Calculated properties

gas-phase dissociative ionization e⁻ + GaMe2(NCO) → GaMe2⁺ + NCO + 2 e⁻ by CCSD(T)//ωB97X-D3(BJ) (remark: not checked against measurements) => thermodynamic energy threshold E_thr at 0 K 10.74 eV